Compound & Space group & System & Functional & Remark & Ionization potential [eV] \\
\hline
rhombohedral F6MgMn2 & R-3 & (0001)-oriented surface, 10.1 Å thick layer & PBEsol+U+SOC & - & 7.46 \\
orthorhombic Al2As3Ga & Pmn21 & (100)-oriented surface, 8.0 Å thick layer & PBEsol & - & 5.27 \\
monoclinic AsGa2InSb2 & Cm & (010)-oriented surface, 4.3 Å thick layer & GAM & - & 4.82 \\
monoclinic HgK2Te2 & C2/m & (010)-oriented surface, 10.6 Å thick layer & HSE06 & - & 5.11 \\
orthorhombic Ga2InP2Sb & Imm2 & (010)-oriented surface, 4.1 Å thick layer & r2SCAN & - & 4.40 \\
rhombohedral Br2CsI & R-3m & (10-10)-oriented surface, 7.4 Å thick layer & r2SCAN+D4+SOC & - & 5.91 \\
Ga3InSe4 & - & Al_Ga (site 3 of 3) in a sheet, on 1 of 12 sublattice sites & vdW-DF3-opt2 & - & 6.10 \\
monoclinic Ca2O8Ti3 & C2/m & (110)-oriented surface, 10.4 Å thick layer & HISS & - & 7.68 \\
monoclinic AlCuTe2 & Pm & 2D form, number of layers: 2 & rVV10 & - & 4.61 \\
TiS2I2 & - & Hf substituting for Ti in a sheet, 1 in 8 & HISS & - & 6.76 \\
tetragonal Cs2SnTe4Zn & I-42m & (100)-oriented surface, 13.5 Å thick layer & r2SCAN & - & 5.33 \\
orthorhombic MgSb2Sn2 & Cmc21 & (110)-oriented surface, 9.1 Å thick layer & r2SCAN+SOC & - & 4.16 \\
LaZrSbO6 & P312 & (11-20) surface, 5.4 Å film & PBEsol & - & 6.52 \\
tetragonal N2OZr2 & I4/mmm & (101)-oriented surface, 7.5 Å thick layer & LDA & - & 5.32 \\
MgCd4S5 & R3m & (11-20) surface, 8.2 Å film & HSE06 & - & 6.69 \\
SrAuBi & P63mc & (11-20) surface, 9.6 Å film & r2SCAN & - & 3.44 \\
rhombohedral Pb5S3Te2 & R-3m & (010)-oriented surface, 8.7 Å thick layer & PBEsol & - & 4.64 \\
monoclinic SSb6Se3Te5 & Cm & 2D form, 1 layer thick & r2SCAN+D4 & doubtful & 5.25 \\
tetragonal Lu2MoO6 & I-42m & (101)-oriented surface, 3.9 Å thick layer & HISS & - & 8.27 \\
monoclinic Cd4HgS4Se & Cm & (010)-oriented surface, 6.2 Å thick layer & HSE06 & - & 6.29 \\
Ba4SSe3 & R-3m & (11-20) surface, 4.6 Å film & HSE06 & - & 4.74 \\
BaSnNb2O8 & C2/m & (110) surface, 10.0 Å film & r2SCAN & - & 6.80 \\
CuTa2O6 & P-1 & (100) surface, 10.9 Å film & HSE06 & not the ground state & 7.33 \\
monoclinic O3SnTa & C2 & (100)-oriented surface, 5.2 Å thick layer & HSE06 & - & 5.86 \\